DFT results

## HfZrO4 (No. 7), lanthanum–vacancy complex (La_Hf–V_O), polar orthorhombic phase, Hf and Zr in alternate (001) planes, charge -2, spin 1/2, on the O site with 2 Hf and 1 Zr at a mean 2.11 Å, about C1 symmetry, nucleus: Zr with 7 O at 2.04 to 2.33 Å, 6.19 Å from the atom with the most spin
r2SCAN on HSE06 geometries results
remark: hardly checked against measurements for such a metal; the orbital term is left out, and may be large; the isotropic part lacks core polarization; in a test radical the isotropic part was over 25% off the all-electron value
⁹¹Zr anisotropic hyperfine coupling constant b (A∥ = a + 2b): -3.59 MHz

## monoclinic ZrO2 (P21/c), Ga on Zr's site next to a vacancy of O, charge -2, spin 1/2, on the O site with 3 Zr at a mean 2.09 Å, about C1 symmetry, nucleus: Zr with 6 O at 2.11 to 2.26 Å, with the most spin
PBEsol on HSE06 geometries results
remark: hardly checked against measurements for such a metal; the orbital term is left out, and may be large; the isotropic part lacks core polarization
⁹¹Zr anisotropic hyperfine coupling constant b (A∥ = a + 2b): 9.97 MHz

## zircon (ZrSiO4), oxygen divacancy (V_O–V_O), charge -3, spin 1/2, about C1 symmetry, nucleus: Zr with 6 O at 2.13 to 2.72 Å and 1 Zr at 3.09 Å, 3.09 Å from the atom with the most spin
PBEsol on HSE06 geometries results
remark: hardly checked against measurements for such a metal; the orbital term is left out, and may be large; the isotropic part lacks core polarization
⁹¹Zr anisotropic hyperfine coupling constant b (A∥ = a + 2b): -10.5 MHz